Within PET-OMat-S (machine-learned potential), AgSbS2 in R-3m is found to have a formation energy per atom of -0.14 eV/atom. In the lab, AgSbS2 (phase not stated) shows a formation enthalpy of -103 kJ/mol, or -0.267 eV/atom (298 K, EMF).